Simulation summary

Sn8Ga3In3 (space group Immm) was studied in r2SCAN, where its mean Bader basin volume (In) equals 26.2 Å³, its mean Bader basin volume (Ga) equals 19.8 Å³ and its mean Bader basin volume (Sn) equals 28.5 Å³.

SnGaPd4Sc2 (space group R-3m) was studied in r2SCAN, where its mean Bader basin volume (Sc) equals 10.2 Å³, its mean Bader basin volume (Pd) equals 19.8 Å³, its mean Bader basin volume (Ga) equals 14.5 Å³ and its mean Bader basin volume (Sn) equals 19.5 Å³.

SnRb2F8 (space group C2/m) was studied in r2SCAN, where its mean Bader basin volume (Rb) equals 27.4 Å³, its mean Bader basin volume (Sn) equals 9.2 Å³ and its mean Bader basin volume (F) equals 16.6 Å³.

CsSnF3 (space group Pnma) was studied in r2SCAN, where its mean Bader basin volume (Cs) equals 35.8 Å³, its mean Bader basin volume (Sn) equals 25.4 Å³ and its mean Bader basin volume (F) equals 16.6 Å³.

Within r2SCAN, In3Cu8Hf (space group R3m) is found to have a mean Bader basin volume (Hf) of 14.4 Å³, a mean Bader basin volume (Cu) of 13.2 Å³ and a mean Bader basin volume (In) of 18.0 Å³.

Within r²SCAN+rVV10, SbTeSe (space group C2/m) is found to have a mean Bader basin volume (Sb) of 24.0 Å³, a mean Bader basin volume (Te) of 36.0 Å³ and a mean Bader basin volume (Se) of 31.5 Å³.

SrLa2Se3 (space group Immm) was studied in r²SCAN+rVV10, where its mean Bader basin volume (Sr) equals 18.9 Å³, its mean Bader basin volume (La) equals 23.8 Å³ and its mean Bader basin volume (Se) equals 35.1 Å³.

Within r²SCAN+rVV10, Ba3OSeS (space group P21/m) is found to have a mean Bader basin volume (Ba) of 29.5 Å³, a mean Bader basin volume (O) of 18.0 Å³, a mean Bader basin volume (Se) of 47.2 Å³ and a mean Bader basin volume (S) of 37.6 Å³.